Computed values

Within DFT-PBEsol, silicon-doped Hf0.25Zr0.75O2, monoclinic P21/c polymorph, 3.12% cation-site doping (no applied stress, one SQS realization with cell contents Zr24Hf7SiO64) (remark: not checked against measurements) is found to have an average high-frequency dielectric constant ε∞ of 5.16.

Mg/Mo co-doped tetragonal HfO2 (P42/nmc) with 3.12% Mg and 3.12% Mo on the cation sites (no applied stress, one SQS realization with cell contents Hf30MgMoO64) was studied in DFT-HSE06 (remark: not checked against measurements; the tetragonal cell is distorted, and is tetragonal only on average; the cell is held, and may deform if free), where its average high-frequency dielectric constant ε∞ equals 4.45.